Compound & Space group & Theory & Shear modulus (Hill average) [GPa] & Young's modulus (Hill average) [GPa] & Elastic constant C11 [GPa] & Elastic constant C12 [GPa] & Elastic constant C13 [GPa] & Elastic constant C33 [GPa] \\
\hline
tetragonal LaGe$_{2}$TaO$_{8}$ & I$\bar{4}$, #82 & PET-MAD-S 1.6 (machine-learned potential) & 65.23 & 176.0 & 337.8 & 172.5 & 132.1 & 241.8 \\